DFT results

Compound  Space group  lab value  Method  Result
LiMnIrH6  F-43m  -  r2SCAN  D_calc 6.04 g/cm^3; energy relative to competing phases -68 meV per atom; cohesive energy per atom 3.23 eV/atom
tetragonal CuF4Sr  I4/mcm, No. 140  -  r2SCAN+U  D_calc 4.45 g/cm^3; energy relative to competing phases -9 meV per atom
scheelite-type BaWO4  I41/a  density = 6.35 g/cm³ (tetragonal)  r2SCAN  D_calc 6.33 g/cm^3; energy relative to competing phases -91 meV per atom; cohesive energy per atom 6.44 eV/atom
orthorhombic BeCoRe  Imma, No. 74  -  r2SCAN  D_calc 13.31 g/cm^3; energy relative to competing phases 43 meV per atom; cohesive energy per atom 5.56 eV/atom; electronic DOS g(E_F) 0.70 per eV per atom
trigonal Ba3NiO9Sb2  P-3m1, No. 164  Ba3NiO9Sb2 (hexagonal elpasolite, P63mc): density = 6.64 g/cm³  r2SCAN  D_calc 7.00 g/cm^3; energy relative to competing phases -24 meV per atom; cohesive energy per atom 5.01 eV/atom
cubic BiCa3P  Pm-3m, No. 221  -  r2SCAN+rVV10  D_calc 3.83 g/cm^3; energy relative to competing phases 81 meV per atom; cohesive energy per atom 3.69 eV/atom
C15 Al2La  -  density = 4.74 g/cm³ (X-ray density)  r2SCAN  D_calc 4.77 g/cm^3; energy relative to competing phases -63 meV per atom; electronic DOS g(E_F) 0.62 per eV per atom
PdSe2I6  P-1  -  optB86b-vdW  D_calc 5.35 g/cm^3; energy relative to competing phases 44 meV per atom
tetragonal CuRh2Ti  P4/mmm, No. 123  -  r2SCAN  D_calc 9.80 g/cm^3; energy relative to competing phases 10 meV per atom; cohesive energy per atom 5.44 eV/atom; electronic DOS g(E_F) 0.96 per eV per atom
orthorhombic B4Mn2Nb  Immm, No. 71  -  r2SCAN  D_calc 6.58 g/cm^3; energy relative to competing phases -9 meV per atom; cohesive energy per atom 5.98 eV/atom; electronic DOS g(E_F) 0.25 per eV per atom
rhombohedral Sn5Te6  R-3m, No. 166  -  rev-vdW-DF2  D_calc 6.37 g/cm^3; energy relative to competing phases 15 meV per atom; electronic DOS g(E_F) 0.59 per eV per atom
monoclinic CdCu9O26Rb2V6  Pm, No. 6  -  r2SCAN+U  D_calc 4.79 g/cm^3; energy relative to competing phases 11 meV per atom